| Formula | Space group | Functional | Result |
|---|---|---|---|
| CCr2PZr | Cmcm | r²SCAN | θCW -112 K |
| Cu2AlSnSe4 | I-42m | r²SCAN | shear modulus 8.8 GPa; elastic modulus (E) 25.2 GPa; AU 19 |